HSE06 run on KCaBr3 (potassium calcium bromide) (Cmcm, #63), (001) biaxial strain, ε = -0.75% finished: d_max from Ca to its first coordination shell = 2.917 Å, perpendicular strain ε⊥ along the (001) normal = 0.462 %
r2SCAN run on Sr3Ca3GeO8 (C2/m), -3% biaxial strain in the (001) plane finished: d_max from Ca to its first coordination shell = 2.520 Å, perpendicular strain ε⊥ along the (001) normal = 1.788 %
r2SCAN run on CaLaIn4 (Imm2, #44), -1% axial strain in the [100] direction finished: d_max from Ca to its first coordination shell = 3.466 Å, average lateral strain = 0.317 %
r2SCAN run on Ca2N2S (C2/c, #15), +1.6% axial strain in the [010] direction finished: d_max from Ca to its first coordination shell = 2.940 Å, average lateral strain = -0.353 %
r2SCAN run on Ca2Au (Cmce, #64), +1% axial strain in the [100] direction finished: d_max from Ca to its first coordination shell = 2.962 Å
PBEsol run on Ca5NbO6 (C2/m, #12), +1.2% axial strain in the [100] direction finished: d_max from Ca to its first coordination shell = 2.457 Å, average lateral strain = -0.298 %
HSE06 run on Ca2SnO4 (calcium orthostannate) (Pbam, #55), (001) biaxial strain, ε = -1.5% finished: d_max from Ca to its first coordination shell = 2.740 Å, perpendicular strain ε⊥ along the (001) normal = 0.893 %
r2SCAN run on two-layer pseudowollastonite (calcium metasilicate) (C2/c, #15), +1.2% axial strain in the [001] direction finished: d_max from Ca to its first coordination shell = 2.642 Å, average lateral strain = -0.440 %
r2SCAN run on Ca3MgO4 (Cmmm, #65), +0.8% axial strain in the [001] direction finished: d_max from Ca to its first coordination shell = 2.406 Å, average lateral strain = -0.184 %
PBEsol run on CaMgTl2BrCl5 (P1, #1), P = 1 GPa finished: d_max from Ca to its first coordination shell = 2.831 Å, relative change in volume ΔV/V0 = -2.891 %
r2SCAN run on Ca6S5Se (C2/m), -1% uniaxial strain along [100] finished: d_max from Ca to its first coordination shell = 2.911 Å, average lateral strain = 0.238 %
r2SCAN run on CaMo2O5 (P21/m, #11), (100) biaxial strain, ε = -1.5% finished: d_max from Ca to its first coordination shell = 2.396 Å, perpendicular strain ε⊥ along the (100) normal = 1.537 %
HSE06 run on CaMgSeS (Amm2) finished: d_max from Ca to its first coordination shell = 3.066 Å
r2SCAN run on CaHfGeO5 (C2/c, #15), (001) biaxial strain, ε = +3% finished: d_max from Ca to its first coordination shell = 2.719 Å, perpendicular strain ε⊥ along the (001) normal = -2.167 %
r2SCAN run on BaCaIr2Ge6 (Amm2, #38) finished: d_max from Ca to its first coordination shell = 3.538 Å
HSE06 run on Ca2MoO5 (C2), at 6 GPa finished: d_max from Ca to its first coordination shell = 2.560 Å, relative change in volume ΔV/V0 = -6.650 %
r2SCAN run on Ca3SiO (Imma, #74) finished: d_max from Ca to its first coordination shell = 2.359 Å
r2SCAN run on SrCaPt2Ga (Imm2), -0.5% biaxial strain in the (010) plane finished: d_max from Ca to its first coordination shell = 3.704 Å, perpendicular strain ε⊥ along the (010) normal = 0.334 %
r2SCAN run on Ca2MgPd2 (Immm, #71), (001) biaxial strain, ε = +2.4% finished: d_max from Ca to its first coordination shell = 3.843 Å, perpendicular strain ε⊥ along the (001) normal = -2.100 %
r2SCAN run on CaScZn4 (Pmmm, #47), (001) biaxial strain, ε = +1% finished: d_max from Ca to its first coordination shell = 3.372 Å, perpendicular strain ε⊥ along the (001) normal = -0.518 %
HSE06 run on CaIn2O4 (Cmcm), +1.5% biaxial strain in the (100) plane finished: d_max from Ca to its first coordination shell = 2.503 Å, perpendicular strain ε⊥ along the (100) normal = -0.776 %
r2SCAN run on Ca4AsP11 (P1, #1), (100) biaxial strain, ε = +1% finished: d_max from Ca to its first coordination shell = 3.990 Å, perpendicular strain ε⊥ along the (100) normal = -0.573 %
HSE06 run on double perovskite tricalcium tungstate, (100) biaxial strain, ε = +1.2% finished: d_max from Ca to its first coordination shell = 2.797 Å, perpendicular strain ε⊥ along the (100) normal = -0.839 %
r2SCAN run on CaGe4O9 (C2), -1% biaxial strain in the (010) plane finished: d_max from Ca to its first coordination shell = 2.580 Å, perpendicular strain ε⊥ along the (010) normal = 0.953 %
r2SCAN run on Li2CaMgBr4Cl2 (P1, #1), +2% axial strain in the [010] direction finished: d_max from Ca to its first coordination shell = 2.933 Å, average lateral strain = -0.567 %